Calculated properties

Ga3AlO6 (Cm, No. 8), [010] axis strained by -3.6%, remaining dimensions unchanged
functional: DFT (PBE)
remark: doubtful
hole mass (harmonic mean over directions): 3.304 m_e